DFT results

| Compound | System | Method | Result |
|---|---|---|---|
| erbium-doped Hf0.5Zr0.5O2, monoclinic P21/c polymorph, 12.5% cation-site substitution, 3.12% of O sites vacant as compensation | 0 GPa, Hf14Zr14Er4O62 quasirandom supercell, single configuration | r2SCAN+rVV10 | mean Born effective charge of Er 3.89 e; mean Born effective charge of Hf 5.11 e; mean Born effective charge of Zr 5.18 e; mean Born effective charge of O -2.58 e |
| erbium-doped Hf0.5Zr0.5O2, monoclinic P21/c polymorph, 6.25% cation-site substitution, 1.56% of O sites vacant as compensation | epitaxially strained to the (111) plane of the polar phase at +2% biaxial strain, in its own lowest-energy orientation, single Hf15Zr15Er2O63 SQS | r2SCAN+rVV10 | mean Born effective charge of Er 3.88 e; mean Born effective charge of Hf 5.16 e; mean Born effective charge of Zr 5.24 e; mean Born effective charge of O -2.60 e |
| polar orthorhombic (Pca21) HfO2 with Er on 12.5% of the cation sites and compensating vacancies on 3.12% of the O sites | 0 GPa, Hf28Er4O62 quasirandom supercell, single configuration | r2SCAN+rVV10 | mean Born effective charge of Er 3.90 e; mean Born effective charge of Hf 5.13 e; mean Born effective charge of O -2.57 e |
| erbium-doped ZrO2, monoclinic P21/c polymorph, 6.25% cation-site substitution, 1.56% of O sites vacant as compensation | epitaxially strained to the (001) plane of the polar phase at 0% biaxial strain, in its own lowest-energy orientation, single Zr30Er2O63 SQS | r2SCAN+rVV10 | mean Born effective charge of Er 3.89 e; mean Born effective charge of Zr 5.26 e; mean Born effective charge of O -2.63 e |
| tetragonal (P42/nmc) Hf0.5Zr0.5O2 with Er on 6.25% of the cation sites and compensating vacancies on 1.56% of the O sites | stress-free, one quasi-random Hf15Zr15Er2O63 cell | r2SCAN+rVV10 | mean Born effective charge of Er 3.97 e; mean Born effective charge of Hf 5.28 e; mean Born effective charge of Zr 5.39 e; mean Born effective charge of O -2.67 e |
| polar orthorhombic (Pca21) HfO2 with Er on 6.25% of the cation sites and compensating vacancies on 1.56% of the O sites | (001) film at +2% biaxial strain, one quasi-random Hf30Er2O63 cell | r2SCAN+rVV10 | mean Born effective charge of Er 3.89 e; mean Born effective charge of Hf 5.16 e; mean Born effective charge of O -2.58 e |
| monoclinic (P21/c) ZrO2 with Er on 18.8% of the cation sites and compensating vacancies on 4.69% of the O sites | stress-free, one quasi-random Zr26Er6O61 cell | r2SCAN+rVV10 | mean Born effective charge of Er 3.88 e; mean Born effective charge of Zr 5.19 e; mean Born effective charge of O -2.59 e |